formula & space group & theory & remark & total magnetic moment per atom [μ_B/atom] \\
\hline
GaCrGeS5 & P2/c & r2SCAN+rVV10 & the magnetic order is undecided & 0.19 \\